{"compound": "orthorhombic B3Si", "space_group": "Imma", "system": "Tl_Si defect (site 1 of 2), substitution level 1/16", "method": "r²SCAN", "ΔE_sub [eV]": 2.83}
{"compound": "monoclinic ordered Cd0.25Zn0.75S0.25Te0.75", "space_group": "Pm", "system": "Br_Te defect (site 3 of 6), substitution level 1/12", "method": "PET-OMat-S (machine-learned potential)", "ΔE_sub [eV]": -0.06}
{"compound": "Cu2CdGeTe4", "space_group": "I-42m", "system": "Ga substituting for Cd, 1 in 5", "method": "r²SCAN", "remark": "doubtful", "ΔE_sub [eV]": 0.48}
{"compound": "Pd8Au3", "space_group": "C2/m", "system": "Li substituting for Au (next to 12 Pd), 1 in 9", "method": "r²SCAN", "ΔE_sub [eV]": -0.79}